DFT results

[r2SCAN+rVV10] LiBaTeF (space group P4/nmm): calculated density = 4.95 g/cm^3, cohesive energy = 4.40 eV/atom
[DFT (r2SCAN)] Sc₄CsS₆ (space group No. 12): calculated density = 3.27 g/cm^3, energy relative to competing phases = 7 meV/atom, cohesive energy = 5.28 eV/atom, electronic DOS g(EF) = 0.25 per eV per atom
[DFT (r2SCAN)] Ti₄Sc₅N₇ (space group No. 166): calculated density = 4.54 g/cm^3, energy relative to competing phases = 42 meV/atom, cohesive energy = 6.39 eV/atom, electronic DOS g(EF) = 0.39 per eV per atom
[DFT (r2SCAN)] W₂O₇ (space group No. 146): calculated density = 5.85 g/cm^3, energy relative to competing phases = 25 meV/atom, cohesive energy = 6.01 eV/atom
[r2SCAN+rVV10] tantalum diselenide (space group No. 166): calculated density = 8.45 g/cm^3, energy relative to competing phases = 17 meV/atom, cohesive energy = 5.50 eV/atom, electronic DOS g(EF) = 0.37 per eV per atom [measured: TaSe2 (α): density 8.6 g/cm³]
[DFT (r2SCAN)] HfAlLaCaO₆ (space group No. 7): calculated density = 6.71 g/cm^3, energy relative to competing phases = 42 meV/atom, cohesive energy = 6.90 eV/atom
[r2SCAN+rVV10] orthorhombic LaYO3 (space group Pnma): calculated density = 6.05 g/cm^3, energy relative to competing phases = 12 meV/atom, cohesive energy = 7.24 eV/atom
[DFT (r2SCAN)] Nb5In (space group P4/mmm): calculated density = 8.62 g/cm^3, energy relative to competing phases = 15 meV/atom, cohesive energy = 5.78 eV/atom, electronic DOS g(EF) = 0.74 per eV per atom